Simulation summary

G0W0@ωB97X-D3(BJ)//ωB97X-D3(BJ) run on gaseous SbCl2(OtBu), name: (tert-butoxo)dichloroantimony (remark: not checked against measurements) finished: binding energy of occupied level 20, counted from the highest, with levels of like energy grouped = 30.6 eV
G0W0@ωB97X-D3(BJ)//ωB97X-D3(BJ) run on gaseous Sn(OH)(dmap), name: (1-dimethylamino-2-propoxo)(hydroxo)tin (remark: not checked against measurements) finished: binding energy of occupied level 20, counted from the highest, with levels of like energy grouped = 23.7 eV, binding energy of occupied level 21, counted from the highest, with levels of like energy grouped = 24.1 eV, binding energy of occupied level 22, counted from the highest, with levels of like energy grouped = 28.9 eV, binding energy of occupied level 23, counted from the highest, with levels of like energy grouped = 28.9 eV, binding energy of occupied level 24, counted from the highest, with levels of like energy grouped = 29.8 eV
G0W0@ωB97X-D3(BJ)//ωB97X-D3(BJ) run on gaseous ZnMe(OCH2CF3), name: methyl(2,2,2-trifluoroethoxo)zinc (remark: not checked against measurements) finished: binding energy of occupied level 20, counted from the highest, with levels of like energy grouped = 30.6 eV, binding energy of occupied level 21, counted from the highest, with levels of like energy grouped = 38.3 eV, binding energy of occupied level 22, counted from the highest, with levels of like energy grouped = 40.9 eV